Calculated properties

MoN in Pnma, #62, Cl_i center, lowest-energy site, Cl kicks out N and occupies its site, Cl coordinated by 6 Mo and 7 N, host N displaced off-lattice by r2SCAN meta-GGA → net Bader charge of chlorine -0.80 e, volume of the Cl atom's Bader basin 13.6 Å3
bare α-Al2O3 (0001) substrate, Cl atom (bonded to Al of the surface) of intact adsorbed SnCl4, adsorbed at an areal density of 0.73/nm² by r²SCAN on r²SCAN+rVV10 geometries (remark: partly dissociated, with a bond stretched by over 18%; at best metastable, as a reacted form is lower) → ground-state QTAIM charge of Cl -0.73 e, Cl Bader charge (core-hole state, incl. hole charge) 0.00 e, core-hole-induced increase in the adsorbate's Bader electron count (overestimates CT) 0.19
an extra Cl atom in amorphous W36Si14N50, in one cell, at the most stable site, with nearby atoms W 2.51, N 2.67, N 2.69, W 2.72, N 2.82 Å away by r2SCAN meta-GGA (remark: a learned potential made the glass) → QTAIM charge on Cl -0.58 e, approx. partial volume V_Cl 6.9 Å3, largest shift in a host atom's position (one nitrogen atom) 1.07 Å
bare Ta(110), Cl atom (in BCl2; bonded to B) of the adsorbed product of the step BCl3 → BCl2* + Cl*, coverage 0.81 per nm² by r²SCAN on r²SCAN+rVV10 geometries (remark: the product may have lower forms) → ground-state QTAIM charge of Cl -0.73 e, Cl Bader charge (core-hole state, incl. hole charge) -0.07 e, core-hole-induced increase in the adsorbate's Bader electron count (overestimates CT) 0.72